Simulation summary

| Formula | Symmetry | Functional | Interband ε2 (3 eV) | Interband ε2 (5 eV) |
|---|---|---|---|---|
| Pt2ZnAl2 | P4/mbm | DFT-r2SCAN | 11 | 5.8 |